Calculated properties

Crystal & Case & Functional & Remark & Result \\
\hline
Ti segregated at the Σ3 (112)[1$\bar{1}$0] symmetric tilt grain boundary in fcc Cu & one solute per 0.63 nm² of boundary area & r2SCAN meta-GGA & not checked against measurements & ΔE$_{seg}$,FS from substitutional bulk Cu, solute in as-cleaved position, negative if bound 0.12 eV \\
S at the coincidence interface of Cu(111) with cubic (3C) SiC(111) terminated by Si & one impurity atom per 0.72 nm², near-coincidence match of 13:9 surface cells, in-plane rotation 13.9°, misfit accommodated by straining SiC -1.4% and -1.4% & r2SCAN meta-GGA & not checked against measurements; an idealized interface, with no sites tried inside the SiC; the conductor would break within itself first; includes a transfer of charge that parted faces wouldn't have & surface segregation energy, substitutional solute in bulk Cu to the SiC fracture surface, negative if bound -3.58 eV \\
Ta at the coincidence interface of Cu(111) with Ta-terminated WC-type TaN(0001) & one solute atom per 0.66 nm², matched at 4:3 surface cells, rotated by 30°, TaN strained by -0.6% and -0.6% & r2SCAN meta-GGA & not checked against measurements; an idealized interface, with no sites tried inside the TaN; the host has moments that may be an artifact; the conductor would break within itself first & solute free-surface segregation energy, Cu fracture surface vs bulk Cu substitutional site (negative if favourable) -0.04 eV \\
interfacial Hf in the Cu(111)/N-TiN(111) coincidence interface (N-terminated TiN) & one impurity atom per 0.66 nm², near-coincidence match of 4:3 surface cells, in-plane rotation 30°, misfit accommodated by straining TiN -2.4% and -2.4% & r2SCAN meta-GGA & not checked against measurements; an idealized interface, with no sites tried inside the TiN; the two sides sheared, so it depends on the coverage & solute free-surface segregation energy, Cu fracture surface vs bulk Cu substitutional site (negative if favourable) -0.10 eV \\
S at the Cu(111)/β-Si$_3$N$_4$(0001) coincidence interface & one impurity atom per 0.50 nm², near-coincidence match of 9:1 surface cells, in-plane rotation 0°, misfit accommodated by straining Si$_3$N$_4$ -0.3% and -0.3% & r2SCAN meta-GGA & not checked against measurements; an idealized interface, with no sites tried inside the Si3N4; the conductor would break within itself first; the fracture surfaces are metastable; includes a transfer of charge that parted faces wouldn't have & surface segregation energy, substitutional solute in bulk Cu to the Si$_3$N$_4$ fracture surface, negative if bound -1.38 eV \\